DFT results

formula & system & method & remark & O 1s binding energy shift in the initial-state approximation, relative to the O mean in the pristine film [eV] & initial-state O 1s core-level binding energy shift relative to the same atom in the defect-free structure [eV] \\
\hline
amorphous InGaZnO4 of low density (5.24 g/cm³) & O atom (neighbours Ga at 1.84 Å (which has 4 O), Zn at 1.90 Å (4 O), In at 2.09 Å (5 O); 3.32 Å from the defect) at an O vacancy holding one H (charge -1; as H on metal; the missing O was bonded to 1 In, 1 Ga and 1 Zn; nearest metals Zn at 1.5 Å, Ga at 1.9 Å, In at 2.2 Å, Zn at 2.7 Å and In at 3.1 Å) & r2SCAN & not checked against measurements; a learned potential made the glass; metals trap two of the electrons, and in HSE06 such forms are almost never as stable as charge +1; without the cell's charged background, about 0.2 eV higher per unit of positive charge; with the core hole its sign may differ & -0.07 & -0.75 \\